Simulation summary

## La2Mg6Si3 (P-62m)
r2SCAN meta-GGA results
elastic constant (C11): 111 GPa
elastic constant (C12): 25.3 GPa
elastic constant (C13): 32.1 GPa
elastic constant (C33): 116 GPa
elastic constant (C44): 47.0 GPa

## ScCrRh4Al2 (P4/mmm)
r2SCAN meta-GGA results
mean Bader basin volume (Sc): 9.1 Å³
mean Bader basin volume (Cr): 9.9 Å³
mean Bader basin volume (Rh): 20.3 Å³
mean Bader basin volume (Al): 6.6 Å³

## V2O(PO4)2 (Pnma)
r2SCAN+U results
other spins edge below the valence band top: 1.16 eV
other spins edge above the conduction band bottom: 0.88 eV

## MnAg2Au (I4/mmm)
r2SCAN meta-GGA results
largest spin moment within a sphere: 4.33 μB

## LaIrCuGa2 (P4/nmm)
r2SCAN meta-GGA results
shear modulus: 51.1 GPa
Young's modulus: 132 GPa
Poisson ratio: 0.29
density: 9.57 g/cm³
hydrostatic bulk modulus: 107 GPa
universal anisotropy index: 0.22

## NiCu7 (Fm-3m)
r2SCAN meta-GGA results
absorption of a small sphere in water (400 to 700 nm): 22 μm²/μm³
absorption of a small sphere in water (700 to 1350 nm): 3.1 μm²/μm³

## CaW3O9 (P21/m)
r2SCAN+U results
field gradient Vzz (Ca): 2.78 ×10²¹ V/m²
field gradient's asymmetry (Ca): 0.05
quadrupole coupling size (Ca): 2.74 MHz
highest NQR line (Ca): 0.587 MHz

## half-Heusler ErNiSb
r2SCAN meta-GGA results
shear modulus: 66.3 GPa
Young's modulus: 164 GPa
Poisson ratio: 0.24
density: 9.38 g/cm³
hydrostatic bulk modulus: 103 GPa
universal anisotropy index: 0.16